Relaxed structures from a DFT study of these cases:
- tricarbonyl(trimethylenemethane)ruthenium adsorbed on a full inhibitor layer of butanoic acid (bound by nPrCOOH → C4H7O2* + ½ H2; 6.1 per nm²) on bare Cu(111)
- the reaction Ru(tmm)(CO)3 → Ru(tmm)(CO)2* + CO* (Ru(tmm)(CO)3 = tricarbonyl(trimethylenemethane)ruthenium) at a full inhibitor layer of butanoic acid (bound by nPrCOOH → C4H7O2* + ½ H2; 6.1 per nm²) on bare Cu(111)
- the reaction Ru(tmm)(CO)3 → Ru(CO)3* + tmm* (Ru(tmm)(CO)3 = tricarbonyl(trimethylenemethane)ruthenium) at a full inhibitor layer of butanoic acid (bound by nPrCOOH → C4H7O2* + ½ H2; 6.1 per nm²) on bare Cu(111)
- the reaction [C4H7O2]* + Ru(tmm)(CO)3 → [C4H7O2]Ru(tmm)(CO)2* + CO (Ru(tmm)(CO)3 = tricarbonyl(trimethylenemethane)ruthenium) at a full inhibitor layer of butanoic acid (bound by nPrCOOH → C4H7O2* + ½ H2; 6.1 per nm²) on bare Cu(111)
- tricarbonyl(trimethylenemethane)ruthenium adsorbed on a full inhibitor layer of butanoic acid (bound by nPrCOOH → C4H7O2* + ½ H2; 6.1 per nm²), less one molecule per cell, on bare Cu(111)
- the reaction Ru(tmm)(CO)3 → Ru(tmm)(CO)2* + CO* (Ru(tmm)(CO)3 = tricarbonyl(trimethylenemethane)ruthenium) at a full inhibitor layer of butanoic acid (bound by nPrCOOH → C4H7O2* + ½ H2; 6.1 per nm²), less one molecule per cell, on bare Cu(111)
- the reaction Ru(tmm)(CO)3 → Ru(CO)3* + tmm* (Ru(tmm)(CO)3 = tricarbonyl(trimethylenemethane)ruthenium) at a full inhibitor layer of butanoic acid (bound by nPrCOOH → C4H7O2* + ½ H2; 6.1 per nm²), less one molecule per cell, on bare Cu(111)
- the reaction [C4H7O2]* + Ru(tmm)(CO)3 → [C4H7O2]Ru(tmm)(CO)2* + CO (Ru(tmm)(CO)3 = tricarbonyl(trimethylenemethane)ruthenium) at a full inhibitor layer of butanoic acid (bound by nPrCOOH → C4H7O2* + ½ H2; 6.1 per nm²), less one molecule per cell, on bare Cu(111)

They can include metastable forms and reference structures, such as a clean host or a free molecule. Learned potentials proposed many of the starting structures, and made any amorphous part.

A slab (C39Cu108H62O19Ru), relaxed in r2SCAN+rVV10 with the first 54 atoms held:
229
Lattice="13.0813 0 0 -6.5407 11.3288 0 0 0 32.5" pbc="T T F"
Cu 2.907 0 6
Cu 7.267 0 6
Cu 11.628 0 6
Cu 0.727 1.259 6
Cu 5.087 1.259 6
Cu 9.448 1.259 6
Cu -1.454 2.518 6
Cu 2.907 2.518 6
Cu 7.267 2.518 6
Cu 0.727 3.776 6
Cu 5.087 3.776 6
Cu 9.448 3.776 6
Cu -1.454 5.035 6
Cu 2.907 5.035 6
Cu 7.267 5.035 6
Cu -3.634 6.294 6
Cu 0.727 6.294 6
Cu 5.087 6.294 6
Cu -1.454 7.553 6
Cu 2.907 7.553 6
Cu 7.267 7.553 6
Cu -3.634 8.811 6
Cu 0.727 8.811 6
Cu 5.087 8.811 6
Cu -5.814 10.07 6
Cu -1.453 10.07 6
Cu 2.907 10.07 6
Cu 1.454 0 8.056
Cu 5.814 0 8.056
Cu 10.174 0 8.056
Cu -0.727 1.259 8.056
Cu 3.634 1.259 8.056
Cu 7.994 1.259 8.056
Cu 1.454 2.518 8.056
Cu 5.814 2.518 8.056
Cu 10.174 2.518 8.056
Cu -0.727 3.776 8.056
Cu 3.634 3.776 8.056
Cu 7.994 3.776 8.056
Cu -2.907 5.035 8.056
Cu 1.454 5.035 8.056
Cu 5.814 5.035 8.056
Cu -0.727 6.294 8.056
Cu 3.634 6.294 8.056
Cu 7.994 6.294 8.056
Cu -2.907 7.553 8.056
Cu 1.454 7.553 8.056
Cu 5.814 7.553 8.056
Cu -5.087 8.811 8.056
Cu -0.727 8.811 8.056
Cu 3.634 8.811 8.056
Cu -2.907 10.07 8.056
Cu 1.454 10.07 8.056
Cu 5.814 10.07 8.056
Cu 2.172 3.777 10.047
Cu 2.146 1.245 10.055
Cu 6.527 1.248 10.149
Cu 10.888 1.246 10.078
Cu -0.004 2.517 10.118
Cu 4.393 2.506 10.085
Cu 8.694 2.493 10.133
Cu 10.897 3.753 10.131
Cu -0.019 5.027 10.122
Cu 8.708 5.015 10.111
Cu -2.181 6.258 10.088
Cu 2.161 6.291 10.117
Cu 6.531 6.295 10.138
Cu -0.014 7.545 10.139
Cu 4.344 7.502 10.119
Cu 8.721 7.55 10.116
Cu -2.208 8.796 10.112
Cu 6.539 8.787 10.099
Cu -4.36 10.044 10.084
Cu 4.325 10.038 10.092
Cu 0.001 10.053 10.118
Cu -2.158 11.326 10.088
Cu 2.177 11.295 10.12
Cu 6.531 11.32 10.067
Cu 6.536 3.744 10.155
Cu 4.379 5.017 10.157
Cu 2.149 8.8 10.151
Cu 2.885 0.019 12.022
Cu 2.908 2.48 11.963
Cu 9.516 1.22 12.115
Cu 0.738 3.743 12.118
Cu 9.453 3.723 12.142
Cu 2.911 4.995 12.082
Cu 7.254 5.017 12.105
Cu 9.435 6.28 12.079
Cu -1.511 7.52 12.096
Cu 2.891 7.528 12.134
Cu 5.103 8.747 12.057
Cu -5.819 10.115 12.075
Cu -1.492 10.067 12.088
Cu 0.746 11.326 12.112
Cu 5.078 11.252 12.064
Cu 5.031 1.224 12.216
Cu 0.754 1.257 12.193
Cu 11.664 2.44 12.183
Cu 5.054 3.716 12.223
Cu -1.441 4.961 12.182
Cu 0.669 6.29 12.16
Cu 7.303 7.56 12.177
Cu 0.67 8.787 12.223
Cu -3.696 8.914 12.238
Cu 2.897 10.043 12.217
Cu 7.259 2.47 12.26
Cu 5.077 6.273 12.268
O 1.934 4.273 13.768
O -2.485 7.177 13.815
O 7.329 0.073 14.016
H 1.924 2.157 14.041
C 9.415 3.621 13.979
O 7.142 4.982 14.002
O 3.002 7.684 14.04
O -1.605 9.908 13.989
O 7.739 7.551 14.113
C 5.668 10.358 14.067
O 4.473 1.266 14.168
O 4.606 3.497 14.153
O -1.637 5.156 14.209
O 0.774 6.126 14.155
O 0.282 8.715 14.165
O -4.349 9.536 14.243
O 2.97 9.908 14.21
Ru 12.282 0.885 14.321
O 7.165 2.277 14.282
O 5.272 6.184 14.266
O 5.593 9.212 14.314
C 1.44 1.313 14.522
C 1.572 5.258 14.533
H 2.043 0.42 14.63
C -2.261 6.17 14.577
C -0.733 9.274 14.644
C 7.208 1.105 14.728
C 4.387 2.394 14.724
C 6.239 5.52 14.709
C 3.075 8.758 14.702
H -0.071 3.597 14.795
C -4.926 8.548 14.766
C 10.59 0.995 15.088
O 9.402 3.581 15.112
C -0.318 2.761 15.423
C 0.586 1.678 15.624
H 9.167 5.743 15.715
O 9.741 1.137 15.848
H 3.165 4.845 15.824
C 2.212 5.362 15.881
C -2.946 6.213 15.915
H 2.871 2.885 16.036
H 2.426 6.417 15.993
H -3.178 7.245 16.148
H -1.859 8.409 16.133
C -1.045 9.133 16.112
C 7.078 0.801 16.197
C 3.883 2.492 16.156
H -1.047 2.956 16.198
H 6.243 4.134 16.221
C 6.4 5.214 16.178
H 4.17 7.807 16.177
C 7.806 8.513 16.247
C 3.377 8.555 16.169
H 6.09 0.35 16.283
C 0.027 0.591 16.349
H 6.783 8.906 16.287
H 3.402 0.43 16.407
H 7.459 5.331 16.42
H -5.947 11.007 16.442
H 1.236 11.318 16.387
H 7.71 7.464 16.524
H -1.5 10.064 16.453
H 2.503 8.069 16.605
H 4.435 3.288 16.663
H 0.411 7.69 16.702
H 4.652 10.209 16.657
H -1.899 4.559 16.783
H 8.051 2.589 16.888
H -4.177 10.244 16.926
C 3.798 1.245 17.016
H 0.384 5.348 16.994
H 4.491 5.806 16.959
C 0.061 8.672 17.035
H 0.912 9.35 16.95
C 3.745 9.737 17.038
H 2.967 10.496 16.989
H 12.388 0.799 17.133
H 1.234 3.827 17.061
C 1.379 4.908 17.076
C -2.264 5.538 17.088
C 7.261 1.913 17.214
C 5.545 5.925 17.204
H 5.742 6.998 17.17
H 4.789 0.935 17.344
H 6.35 2.511 17.28
C -4.421 9.24 17.273
H -1.387 6.126 17.373
H -3.462 8.735 17.401
H 1.923 1.748 18.004
H 9.051 4.729 18.042
C 2.95 1.481 18.26
C 9.881 5.4 18.279
C 2.025 5.316 18.393
H 2.189 6.396 18.438
H 2.996 4.832 18.522
C -0.405 8.623 18.485
C 3.944 9.308 18.487
H 8.521 0.787 18.57
C 7.583 1.349 18.592
C 5.815 5.41 18.613
H -3.626 6.368 18.565
H -1.263 7.956 18.609
H 4.718 8.541 18.577
C -5.136 9.29 18.619
H 7.031 9.887 18.56
H 5.593 4.341 18.695
H -0.715 9.616 18.826
H 2.915 0.59 18.889
H 6.8 0.665 18.934
H 3.364 2.295 18.862
H 6.865 5.543 18.888
H 7.656 8.286 18.943
H 3.02 8.891 18.899
H 4.235 10.151 19.119
H -2.683 4.995 19.151
H 1.399 5.034 19.243
H 0.385 8.274 19.154
H 7.681 2.141 19.337
H 5.206 5.932 19.353
H -4.503 9.72 19.396

A slab (C32Cu108H56O16), relaxed in r2SCAN+rVV10 with the first 54 atoms held:
212
Lattice="13.0813 0 0 -6.5407 11.3288 0 0 0 27.5" pbc="T T F"
Cu 2.907 0 6
Cu 7.267 0 6
Cu 11.628 0 6
Cu 0.727 1.259 6
Cu 5.087 1.259 6
Cu 9.448 1.259 6
Cu -1.454 2.518 6
Cu 2.907 2.518 6
Cu 7.267 2.518 6
Cu 0.727 3.776 6
Cu 5.087 3.776 6
Cu 9.448 3.776 6
Cu -1.454 5.035 6
Cu 2.907 5.035 6
Cu 7.267 5.035 6
Cu -3.634 6.294 6
Cu 0.727 6.294 6
Cu 5.087 6.294 6
Cu -1.454 7.553 6
Cu 2.907 7.553 6
Cu 7.267 7.553 6
Cu -3.634 8.811 6
Cu 0.727 8.811 6
Cu 5.087 8.811 6
Cu -5.814 10.07 6
Cu -1.453 10.07 6
Cu 2.907 10.07 6
Cu 1.454 0 8.055
Cu 5.814 0 8.055
Cu 10.174 0 8.055
Cu -0.727 1.259 8.055
Cu 3.634 1.259 8.055
Cu 7.994 1.259 8.055
Cu 1.454 2.518 8.055
Cu 5.814 2.518 8.055
Cu 10.174 2.518 8.055
Cu -0.727 3.776 8.055
Cu 3.634 3.776 8.055
Cu 7.994 3.776 8.055
Cu -2.907 5.035 8.055
Cu 1.454 5.035 8.055
Cu 5.814 5.035 8.055
Cu -0.727 6.294 8.055
Cu 3.634 6.294 8.055
Cu 7.994 6.294 8.055
Cu -2.907 7.553 8.055
Cu 1.454 7.553 8.055
Cu 5.814 7.553 8.055
Cu -5.087 8.811 8.055
Cu -0.727 8.811 8.055
Cu 3.634 8.811 8.055
Cu -2.907 10.07 8.055
Cu 1.454 10.07 8.055
Cu 5.814 10.07 8.055
Cu 10.889 1.241 10.058
Cu 2.178 1.262 10.079
Cu -0.005 2.523 10.078
Cu 4.369 2.488 10.092
Cu 8.689 2.496 10.078
Cu 6.532 3.748 10.143
Cu -2.175 3.776 10.097
Cu 2.163 3.771 10.085
Cu 4.364 5.021 10.114
Cu 8.705 5.026 10.083
Cu -2.173 6.262 10.09
Cu 2.156 6.306 10.129
Cu 6.524 6.288 10.145
Cu -0.009 7.519 10.149
Cu 4.349 7.504 10.131
Cu 8.699 7.544 10.1
Cu -2.191 8.789 10.116
Cu 6.541 8.789 10.091
Cu 4.329 10.048 10.082
Cu -4.358 10.06 10.061
Cu -0.007 10.05 10.136
Cu -2.157 11.306 10.122
Cu 2.162 11.284 10.124
Cu 6.532 11.299 10.073
Cu 6.533 1.239 10.153
Cu -0.015 5.025 10.167
Cu 2.169 8.8 10.155
Cu 5.103 8.815 12.048
Cu 2.888 0.04 12.056
Cu 11.645 0.005 12.089
Cu 0.707 1.234 12.073
Cu 9.494 1.25 12.052
Cu 2.871 2.491 12.092
Cu 11.612 2.454 12.09
Cu 5.069 3.731 12.123
Cu 9.462 3.726 12.064
Cu 2.879 5.031 12.06
Cu 7.303 5.011 12.118
Cu 9.413 6.282 12.055
Cu -1.484 7.482 12.125
Cu -3.692 8.862 12.101
Cu -5.838 10.118 12.101
Cu 5.094 1.206 12.201
Cu 7.3 2.498 12.209
Cu 0.699 3.689 12.155
Cu -1.496 4.941 12.24
Cu 0.72 6.215 12.247
Cu 2.921 7.537 12.182
Cu 7.222 7.565 12.188
Cu 0.702 8.759 12.151
Cu -1.505 10.034 12.17
Cu 2.957 10.08 12.221
Cu 0.752 11.298 12.168
Cu 5.081 6.24 12.262
O 3.833 3.29 13.783
O -2.748 7.077 13.756
O -4.687 9.78 13.833
O 7.424 5.107 14.045
O 7.511 0.111 14.102
O 7.741 2.34 14.148
O 0.803 3.626 14.11
O 3.192 7.723 14.094
O 0.399 8.669 14.053
O -1.542 9.793 14.116
O 3.569 9.934 14.142
O 4.883 1.366 14.215
O 5.291 5.786 14.216
O 0.924 5.866 14.184
O 7.23 7.909 14.184
O -1.917 5.074 14.295
C 4.229 2.359 14.583
C -2.51 6.125 14.599
C 7.816 8.934 14.599
C 7.826 1.194 14.669
C 0.882 4.728 14.724
C 6.362 5.336 14.697
C 3.563 8.78 14.668
C -0.556 9.222 14.66
H 9.369 0.479 15.814
H 8.943 6.075 15.86
H 5.119 8.147 15.858
C 8.454 1.042 16.031
H 2.72 2.288 15.999
C 3.795 2.507 16.012
C -3.083 6.354 15.971
H -3.193 9.745 16.032
H 9.226 3.034 16.102
H 6.167 3.856 16.14
C 4.135 8.592 16.053
C -5.273 9.215 16.074
C 0.952 4.671 16.231
C 6.417 4.925 16.15
H -3.083 7.43 16.159
H 1.035 7.706 16.238
C -0.523 9.164 16.169
H 3.87 3.565 16.276
H 6.863 9.728 16.283
H -4.253 11.095 16.295
H 1.577 9.348 16.42
H 4.869 10.578 16.438
H 0.797 2.541 16.486
H -0.729 3.368 16.461
H 2.014 4.715 16.502
H 7.459 4.956 16.47
H 3.555 7.807 16.542
H -1.351 8.523 16.495
H -0.76 10.166 16.542
H 7.829 0.364 16.621
H 0.515 5.592 16.622
H 7.752 8.254 16.592
C -4.096 10.047 16.568
H 4.466 0.589 16.678
C 0.792 8.654 16.725
C 8.798 2.306 16.798
C 0.292 3.443 16.842
H 4.489 5.617 16.794
H -2.415 4.525 16.851
C 4.273 9.812 16.946
C 4.499 1.624 17.026
H 5.56 1.894 17.075
C -2.433 5.585 17.104
C 5.528 5.665 17.131
H 5.793 6.724 17.129
H 3.293 10.261 17.113
H 7.889 2.762 17.2
H -1.389 5.898 17.195
H 10.712 1.613 17.544
C 9.769 2.006 17.934
C -3.913 9.897 18.071
C 0.766 8.509 18.238
H 5.876 9.019 18.196
H -3.835 8.841 18.342
C 4.882 9.46 18.299
H 2.819 1.395 18.374
C 3.85 1.757 18.397
C 0.297 3.491 18.362
H 8.891 5.477 18.369
C -3.146 5.796 18.431
H -3.008 10.395 18.421
H 9.996 2.899 18.519
C 5.681 5.115 18.543
H 9.36 1.256 18.617
H 5.525 4.035 18.567
H -0.006 7.8 18.554
H 1.723 8.147 18.622
H -4.76 10.311 18.624
H 3.818 2.8 18.72
H -0.239 4.37 18.729
H -3.137 6.848 18.725
H 0.552 9.463 18.729
H -0.181 2.608 18.792
H 1.317 3.544 18.751
H 4.258 8.732 18.825
H 6.685 5.303 18.929
H 4.972 10.343 18.935
H 4.386 1.19 19.16
H -2.672 5.227 19.232
H 4.971 5.574 19.234

A slab (C39Cu108H62O19Ru), relaxed in r2SCAN+rVV10 with the first 54 atoms held:
229
Lattice="13.0813 0 0 -6.5407 11.3288 0 0 0 32.5" pbc="T T F"
Cu 2.907 0 6
Cu 7.267 0 6
Cu 11.628 0 6
Cu 0.727 1.259 6
Cu 5.087 1.259 6
Cu 9.448 1.259 6
Cu -1.454 2.518 6
Cu 2.907 2.518 6
Cu 7.267 2.518 6
Cu 0.727 3.776 6
Cu 5.087 3.776 6
Cu 9.448 3.776 6
Cu -1.454 5.035 6
Cu 2.907 5.035 6
Cu 7.267 5.035 6
Cu -3.634 6.294 6
Cu 0.727 6.294 6
Cu 5.087 6.294 6
Cu -1.454 7.553 6
Cu 2.907 7.553 6
Cu 7.267 7.553 6
Cu -3.634 8.811 6
Cu 0.727 8.811 6
Cu 5.087 8.811 6
Cu -5.814 10.07 6
Cu -1.453 10.07 6
Cu 2.907 10.07 6
Cu 1.454 0 8.056
Cu 5.814 0 8.056
Cu 10.174 0 8.056
Cu -0.727 1.259 8.056
Cu 3.634 1.259 8.056
Cu 7.994 1.259 8.056
Cu 1.454 2.518 8.056
Cu 5.814 2.518 8.056
Cu 10.174 2.518 8.056
Cu -0.727 3.776 8.056
Cu 3.634 3.776 8.056
Cu 7.994 3.776 8.056
Cu -2.907 5.035 8.056
Cu 1.454 5.035 8.056
Cu 5.814 5.035 8.056
Cu -0.727 6.294 8.056
Cu 3.634 6.294 8.056
Cu 7.994 6.294 8.056
Cu -2.907 7.553 8.056
Cu 1.454 7.553 8.056
Cu 5.814 7.553 8.056
Cu -5.087 8.811 8.056
Cu -0.727 8.811 8.056
Cu 3.634 8.811 8.056
Cu -2.907 10.07 8.056
Cu 1.454 10.07 8.056
Cu 5.814 10.07 8.056
Cu 6.546 11.293 10.046
Cu 2.182 1.268 10.065
Cu 10.899 1.253 10.08
Cu -0.016 2.494 10.07
Cu 2.169 3.746 10.149
Cu 10.865 3.752 10.088
Cu 0 5.026 10.077
Cu 4.326 4.988 10.118
Cu -2.212 6.296 10.091
Cu 2.167 6.272 10.149
Cu 6.532 6.273 10.116
Cu 0.001 7.538 10.131
Cu 4.326 7.529 10.085
Cu 8.687 7.53 10.142
Cu -2.206 8.805 10.074
Cu 6.523 8.785 10.098
Cu -4.363 10.052 10.051
Cu 0.028 10.053 10.131
Cu 4.349 10.066 10.065
Cu -2.133 11.319 10.08
Cu 2.185 11.325 10.126
Cu 6.543 1.25 10.165
Cu 4.367 2.498 10.16
Cu 8.707 2.521 10.158
Cu 6.53 3.755 10.164
Cu 8.688 5.028 10.158
Cu 2.159 8.785 10.152
Cu 0.753 1.159 12.048
Cu -1.493 5.051 12.033
Cu -3.597 11.31 11.976
Cu -1.464 2.541 12.12
Cu 0.636 3.707 12.123
Cu 5.022 6.266 12.059
Cu -1.502 7.536 12.08
Cu -3.687 8.837 12.106
Cu 5.069 8.799 12.065
Cu -5.792 10.053 12.099
Cu -1.44 10.059 12.083
Cu 2.955 10.053 12.116
Cu 5.173 11.301 12.052
Cu 5.093 1.206 12.22
Cu 9.556 1.266 12.167
Cu 2.868 2.449 12.193
Cu 7.293 2.494 12.206
Cu 5.046 3.754 12.192
Cu 9.428 3.851 12.203
Cu 2.835 4.972 12.193
Cu 7.2 5.067 12.207
Cu 0.652 6.253 12.164
Cu 9.405 6.358 12.192
Cu 2.9 7.487 12.19
Cu 7.15 7.552 12.215
Cu 0.792 11.292 12.171
Cu 0.769 8.774 12.253
O -1.675 8.824 13.674
C -0.176 0.532 13.897
O -4.697 9.631 13.899
O 3.983 9.673 13.876
C -0.462 2.996 13.983
O 7.704 0.056 14.099
O 4.688 0.833 14.15
C 10.618 1.473 14.078
C 12.035 1.682 14.053
O 2.747 1.961 14.128
O 5.108 3.851 14.14
O 9.71 4.236 14.144
O 2.474 4.883 14.117
O 0.502 5.952 14.111
H 0.85 0.689 14.236
O 7.497 2.285 14.16
O 6.926 5.165 14.162
O -3.519 6.464 14.19
O 3.209 7.6 14.177
H 0.597 3.015 14.254
O 6.816 8.085 14.284
O 0.45 8.733 14.347
H 5.95 10.924 14.271
H 10.317 0.47 14.374
H -1.047 3.811 14.387
H 10.02 2.296 14.45
C -0.758 8.722 14.597
C 3.684 8.669 14.609
C 3.614 1.228 14.686
C 7.705 1.167 14.699
C 6.043 4.458 14.724
C 1.471 5.377 14.691
C 7.739 8.835 14.669
C 9.645 5.339 14.753
H -2.069 7.74 15.863
H 2.324 0.2 15.978
C -1.387 8.591 15.957
H -2.045 9.461 16.022
C 3.285 0.719 16.074
C -4.847 8.753 16.095
C 3.912 8.791 16.091
C 7.965 1.13 16.185
C 6.144 4.291 16.22
C 1.371 5.196 16.183
H -4.464 7.732 16.164
H -3.997 9.419 16.205
H 0.887 4.224 16.339
H -1.268 4.835 16.292
C 9.714 5.266 16.263
H 4.459 9.734 16.294
H 8.739 0.383 16.383
H 10.796 3.418 16.431
H 7.044 3.69 16.384
H 2.005 7.929 16.428
H 4.536 7.946 16.391
H -2.502 11.315 16.36
H 8.341 2.1 16.521
H 3.348 4.466 16.471
H -0.233 11.152 16.486
H 5.297 3.696 16.559
H 8.785 4.804 16.607
H 0.682 5.944 16.578
H 7.018 6.21 16.601
H 2.024 9.655 16.575
H 5.92 1.512 16.664
H 3.186 6.179 16.733
H -3.329 6.274 16.681
O 0.055 2.075 16.83
C -2.177 4.453 16.763
C 2.586 8.756 16.834
C 6.673 0.761 16.91
H 2.395 2.496 16.874
C 2.698 5.22 16.915
H 5.298 6.126 16.919
C 6.236 5.576 17.026
C -0.411 1.051 17.09
H 6.35 8.412 17.11
C 3.154 1.772 17.167
H 0.007 7.558 17.231
C -0.551 8.495 17.214
H 0.187 9.293 17.231
H 4.093 2.322 17.267
C 7.282 8.951 17.272
H 7.105 10.068 17.296
Ru 5.47 10.892 18.037
C -2.032 4.515 18.276
C 2.741 8.619 18.337
C 6.837 0.651 18.417
C 2.508 4.99 18.406
H 8.394 7.522 18.433
H 1.839 0.62 18.464
C 2.805 1.133 18.504
C 6.496 5.276 18.497
H -2.19 7.814 18.469
C -1.427 8.596 18.454
H -1.945 9.559 18.482
C 10.715 0.7 18.629
H -1.188 3.91 18.614
H 2.023 4.028 18.593
H 7.494 4.852 18.643
H -1.86 5.54 18.614
H 3.349 7.748 18.595
C 7.968 8.519 18.562
H 1.023 11.208 18.683
H 3.559 0.395 18.792
H 7.19 1.591 18.846
H 10.153 4.142 18.777
H 1.872 5.763 18.845
H 1.772 8.508 18.829
H -4.301 9.201 18.817
H 3.231 9.496 18.77
H 5.89 0.397 18.898
H 5.777 4.544 18.875
H 3.458 4.999 18.945
O 9.915 1.436 19.007
H 6.418 6.168 19.12
H 2.748 1.874 19.303
H -0.84 8.509 19.37
H 7.282 8.482 19.405
C 5.655 10.302 19.84
O 5.862 10.202 20.969

A slab (C39Cu108H62O19Ru), relaxed in r2SCAN+rVV10 with the first 54 atoms held:
229
Lattice="13.0813 0 0 -6.5407 11.3288 0 0 0 32.5" pbc="T T F"
Cu 2.907 0 6
Cu 7.267 0 6
Cu 11.628 0 6
Cu 0.727 1.259 6
Cu 5.087 1.259 6
Cu 9.448 1.259 6
Cu -1.454 2.518 6
Cu 2.907 2.518 6
Cu 7.267 2.518 6
Cu 0.727 3.776 6
Cu 5.087 3.776 6
Cu 9.448 3.776 6
Cu -1.454 5.035 6
Cu 2.907 5.035 6
Cu 7.267 5.035 6
Cu -3.634 6.294 6
Cu 0.727 6.294 6
Cu 5.087 6.294 6
Cu -1.454 7.553 6
Cu 2.907 7.553 6
Cu 7.267 7.553 6
Cu -3.634 8.811 6
Cu 0.727 8.811 6
Cu 5.087 8.811 6
Cu -5.814 10.07 6
Cu -1.453 10.07 6
Cu 2.907 10.07 6
Cu 1.454 0 8.056
Cu 5.814 0 8.056
Cu 10.174 0 8.056
Cu -0.727 1.259 8.056
Cu 3.634 1.259 8.056
Cu 7.994 1.259 8.056
Cu 1.454 2.518 8.056
Cu 5.814 2.518 8.056
Cu 10.174 2.518 8.056
Cu -0.727 3.776 8.056
Cu 3.634 3.776 8.056
Cu 7.994 3.776 8.056
Cu -2.907 5.035 8.056
Cu 1.454 5.035 8.056
Cu 5.814 5.035 8.056
Cu -0.727 6.294 8.056
Cu 3.634 6.294 8.056
Cu 7.994 6.294 8.056
Cu -2.907 7.553 8.056
Cu 1.454 7.553 8.056
Cu 5.814 7.553 8.056
Cu -5.087 8.811 8.056
Cu -0.727 8.811 8.056
Cu 3.634 8.811 8.056
Cu -2.907 10.07 8.056
Cu 1.454 10.07 8.056
Cu 5.814 10.07 8.056
Cu -4.361 10.057 10.039
Cu 6.538 11.301 10.034
Cu 8.718 0.004 10.133
Cu 2.173 1.257 10.059
Cu 10.895 1.257 10.082
Cu -0.021 2.498 10.075
Cu 4.359 2.485 10.135
Cu 6.521 3.751 10.138
Cu 10.864 3.752 10.1
Cu 0.004 5.027 10.073
Cu 4.326 4.997 10.142
Cu -2.202 6.307 10.094
Cu 6.531 6.288 10.108
Cu 0.004 7.541 10.127
Cu 4.339 7.508 10.119
Cu 8.692 7.534 10.125
Cu -2.195 8.803 10.077
Cu 2.175 8.772 10.14
Cu 6.516 8.783 10.099
Cu 0.037 10.058 10.139
Cu 4.35 10.063 10.056
Cu -2.138 11.311 10.089
Cu 6.537 1.248 10.178
Cu 8.703 2.525 10.167
Cu 2.171 3.753 10.151
Cu 8.7 5.024 10.153
Cu 2.173 6.269 10.167
Cu 0.732 1.165 12.045
Cu -1.486 5.056 12.023
Cu -3.606 11.308 11.995
Cu 5.162 11.307 12.039
Cu 2.844 2.435 12.149
Cu -1.472 2.551 12.149
Cu 0.629 3.708 12.124
Cu 7.238 5.046 12.136
Cu 0.66 6.257 12.15
Cu 5.064 6.252 12.128
Cu -1.485 7.555 12.113
Cu 5.066 8.795 12.08
Cu -3.669 8.851 12.074
Cu -1.429 10.048 12.089
Cu -5.802 10.073 12.058
Cu 2.945 10.064 12.085
Cu 5.082 1.175 12.237
Cu 9.55 1.277 12.172
Cu 7.277 2.518 12.204
Cu 5.016 3.683 12.153
Cu 2.82 4.958 12.247
Cu 9.409 6.355 12.166
Cu 2.926 7.452 12.234
Cu 7.206 7.598 12.202
Cu 0.81 8.774 12.211
Cu 0.794 11.32 12.216
Cu 9.429 3.86 12.261
O -1.545 8.825 13.743
O 6.207 5.598 13.813
O 4.1 9.575 13.779
O -4.391 9.687 13.846
C -0.185 0.481 13.898
C -0.446 2.949 14.038
C 10.614 1.467 14.064
C 12.041 1.641 14.072
O 2.68 1.948 14.064
O 4.966 3.775 14.148
O 0.416 5.989 14.088
O -3.454 6.522 14.135
O 7.656 0.197 14.168
H 0.843 0.624 14.231
O 4.655 0.89 14.195
O 7.437 2.43 14.17
O 9.763 4.295 14.249
O 2.378 4.905 14.208
O 7.117 8.143 14.216
H 0.617 2.971 14.286
O 3.236 7.59 14.32
O 0.626 8.824 14.268
H 5.934 10.872 14.26
H 10.284 0.47 14.352
H -1.038 3.767 14.429
H 10.048 2.293 14.475
C 5.596 4.758 14.573
C 3.652 8.716 14.63
C -5.074 8.926 14.616
C -0.569 8.906 14.588
C 7.667 1.327 14.735
C 3.607 1.372 14.704
C 1.346 5.404 14.721
C 9.883 5.447 14.746
H -1.555 10.117 15.939
C 5.668 5.047 16.039
H -1.645 6.051 15.998
H 7.533 6.079 16.035
C -1.032 9.155 15.996
C 3.632 9.235 16.042
H 2.824 9.977 16.041
C -2.632 5.594 16.146
C -4.742 8.978 16.087
C 3.444 1.289 16.205
C 8.02 1.369 16.203
H 7.683 4.343 16.223
C 1.123 5.261 16.209
H 5.128 5.988 16.186
H -1.811 8.416 16.208
H 4.558 9.791 16.2
H 1.491 2.191 16.347
H 0.342 4.499 16.336
H -4.17 8.064 16.278
H -4.068 9.817 16.268
H 1.468 0.45 16.384
H 8.705 2.206 16.36
H 8.551 0.453 16.47
H -1.881 3.603 16.46
C 7.097 5.211 16.537
H 3.967 0.401 16.566
H 4.009 2.142 16.602
H 5.136 4.268 16.587
H 0.676 6.197 16.559
C 2.022 1.322 16.744
H 2.694 3.908 16.743
H 3.156 5.579 16.735
H -3.228 6.344 16.675
H 6.274 2.45 16.807
H 6.467 8.197 16.775
H 6.576 9.951 16.825
H 6.101 0.713 16.894
H 2.475 7.67 16.899
H 0.756 9.948 16.861
C 10.577 4.333 16.982
C 2.352 4.906 17.021
C 7.135 9.029 17.017
O 11.567 1.16 17.078
C 6.795 1.533 17.094
H 9.596 3.864 17.089
H 4.195 7.46 17.11
H 0.551 8.224 17.09
C 3.397 8.205 17.122
C 0.015 9.176 17.089
C 11.305 0.465 17.956
C 7.132 5.367 18.05
C 2.027 1.347 18.266
H -0.958 5.116 18.293
C -1.933 4.627 18.362
H 8.15 5.501 18.423
H 6.544 6.233 18.369
H 6.712 4.487 18.544
C 2.092 4.998 18.518
C 3.309 8.807 18.521
C 7.558 8.984 18.478
C -0.613 9.415 18.455
H 2.715 9.754 18.483
H -1.154 10.365 18.481
C 7.169 1.561 18.567
H 2.527 2.244 18.639
H 2.567 0.488 18.672
H 1.016 1.332 18.679
H 8.101 8.062 18.702
H -1.327 8.623 18.698
H -4.869 9.823 18.72
H 7.877 2.366 18.781
H 1.318 4.296 18.836
H 1.747 6.001 18.792
H 7.653 0.627 18.864
H -1.806 3.712 18.946
H -2.59 5.292 18.929
H 4.343 8.96 18.921
H 2.993 4.786 19.098
H 6.293 1.7 19.206
H 2.804 8.155 19.231
H 6.7 9.04 19.154
H 0.134 9.444 19.252
Ru 4.16 10.903 19.528
C 11.559 0.889 20.462
C 2.86 10.814 20.934
O -0.955 1.701 21.05
O 1.99 10.937 21.672
